Simulation summary

[r2SCAN+D3(BJ)-ATM] rhombohedral Hf2ZnN (space group R-3m): mean atomic volume = 15.3 Å3/atom